Calculated properties

| formula | symmetry | system | functional | result |
|---|---|---|---|---|
| Mg3Au4Zn | P4/mmm | - | DFT (r2SCAN) | degree of current spin polarization (negative when minority-spin dominated) 0.00 %; ωp,min over all directions 7.18 eV; maximum directional plasma frequency ωp,max 8.29 eV; ρ × λ 10.3 10⁻¹⁶ Ω m²; product of bulk resistivity and mean free path along the most favourable axis 9.5 10⁻¹⁶ Ω m²; ρ0λ along the worst transport axis 12.5 10⁻¹⁶ Ω m² |
| Zr4ON3 | Pm-3m | - | DFT (r2SCAN) | B0 254 GPa |
| ScTiB4 | P6/mmm, no. 191 | spin-orbit: if heavy | phonons alone in r2SCAN, at 300 K | resistivity due to electron-phonon scattering at 300 K 7.11 μΩ cm; r2SCAN electron mean free path at 300 K, including any spin-orbit correction 17.3 nm |
| Ni7O10 | P2/m, no. 10 | temperature: 300 | Boltzmann equation in r2SCAN+U | mean relative phonon linewidth at 300 K (r2SCAN+U) 0.9 %; coherence fraction κC/κL at 300 K (r2SCAN+U, BTE) 2.85 % |
| Ti3Ta2V4WO20 | Cm, no. 8 | - | r2SCAN+U | total magnetic moment per atom 0.00 Bohr magnetons per atom |
| Cs4Hg3ZnIn2Al2Te12 | C2/c | - | DFT (r2SCAN) | rigidity modulus 9 GPa; Young's modulus E 24 GPa |
| LiCa3Al6O12 | Cmm2, no. 35 | - | DFT (r2SCAN) | B0 45 GPa |
| BeAlCrSe4 | Imma, no. 74 | - | DFT (r2SCAN) | formation energy -0.90 eV/atom |